With r2SCAN+rVV10, we obtain for the Ca2N/monolayer ZrSe2 contact an unrelaxed work of separation W_sep of 1.94 J m-2, an interfacial separation d_int of 2.48 Å, a contact work function of 3.58 eV and a VL shift on addition of the two-dimensional layer of 1.36 eV. With r²SCAN, we obtain for cubic Dy2 Fe1 Ga6 (space group No. 225) (remark: the crystal is unstable) a −ΔE for reaction with Mg(s) of 0.56 eV per Mg atom. With r2SCAN+rVV10, we obtain for cubic PtIn2 (111) on an orthorhombic InSbS3 (001) substrate a shortest nearest-neighbour distance across the interface of 2.48 Å and an interfacial dipole shift of -0.218 eV. With r2SCAN+rVV10, we obtain for Re(0001) on TaN-ended Ta2N(−12−11) (ε-Fe2N structure) a work of interfacial separation per unit area of 4.65 J m-2, a W_adh (upper limit 2 × metal surface energy) of 4.65 J m-2, a Young's contact angle of 63.3 degrees and an equilibrium interface separation deq of 2.23 Å.